Simulation summary

HSE06 on r2SCAN geometries gives an O atom (bonded to 2 In and 1 Ga; 3.02 Å from the defect) at an O vacancy holding one H (charge +1; as H on metal; the missing O was bonded to 3 In and 1 Zn; nearest metals Zn at 1.9 Å, In at 2.0 Å, In at 2.4 Å, In at 2.4 Å and Ga at 3.5 Å) in amorphous InGaZnO$_4$ (a-InGaZnO$_4$) (remark: such values missed their lab check; a learned potential made the glass) a ¹⁷O quadrupolar coupling constant C_Q of 5.90 MHz.